Calculations on the dysprosium selenide DySe [Fm$\bar{3}$m, cubic] with r²SCAN yield an E$_{form}$ of -2.02 eV/atom. Calculations on PtPb2 [I4/mcm] with GGA-PBEsol yield an E$_{form}$ of -0.14 eV/atom. Calculations on chalcopyrite ZnSnAs$_{2}$ (ISPIN = 1) with r²SCAN yield an E$_{form}$ of -0.26 eV/atom. Measurements on ZnSnAs2 (I-42d) find a formation enthalpy of -58.6 kJ/mol. With r²SCAN, we obtain for orthorhombic perovskite SmRhO$_{3}$ an E$_{form}$ of -2.40 eV/atom.